Computed values

[ωB97X-D3(BJ)] gaseous MoO2(OH), name: hydroxodioxomolybdenum: Hirshfeld charge on Mo = 0.90 e, net Hirshfeld charge on each monatomic O ligand of the central Mo = -0.37 e, OH group charge (Hirshfeld) = -0.16 e, Mo Hirshfeld spin population = 0.94, Hirshfeld Nα − Nβ for each terminal O on the central Mo = 0.02, Hirshfeld fragment spin population ρ_spin of the hydroxo ligand = 0.01
[r²SCAN ΔSCF on r²SCAN+rVV10 geometries] gaseous bis(acetylacetonato)tin (Sn(acac)2), Sn atom (bonded to 4 O), isolated molecule: core-level Sn 3d5/2 binding-energy shift (relative to Sn bonded to 4 C in gaseous SnMe4) = 0.65 eV, initial-state part of the Sn 3d5/2 shift (relative to Sn bonded to 4 C in gaseous SnMe4) = 0.42 eV, final-state (screening) part of the Sn 3d5/2 shift (relative to Sn bonded to 4 C in gaseous SnMe4) = 0.23 eV
[HSE06 on r²SCAN geometries] amorphous In-Ga-Zn-O (In:Ga:Zn = 2:2:1), Ga atom (bonded to 4 O; 3.85 Å from the defect) at interstitial H (charge -1; as H on metal; nearest metals In at 1.7 Å, Ga at 2.5 Å, Ga at 2.6 Å, Ga at 3.3 Å and Ga at 3.3 Å) (remark: such values missed their lab check; a learned potential made the glass; the structure isn't a minimum in HSE06; usually not the lowest form at this charge): ⁷¹Ga NMR quadrupolar coupling parameter C_Q = 17.7 MHz
[HSE06-D3//r²SCAN+rVV10] iron acetylacetonate Fe(acac)3 on hydroxylated α-Al₂O₃(0001) with 15.3 bridging OH per nm², coverage 0.73 per nm², intact (remark: not checked against measurements): E_slab+ads − E_slab − E_ads,free = -1.42 eV